Sr2NiH5 (strontium nickel hydride) in I4mm by r²SCAN → nickel 3d occupation number per atom 8.9, barycentre of the filled part of the Ni 3d band referenced to the valence band edge Ev -2.40 eV, hydrogen 1s occupation number per atom 1.5, barycentre of the filled part of the H 1s band referenced to the valence band edge Ev -4.50 eV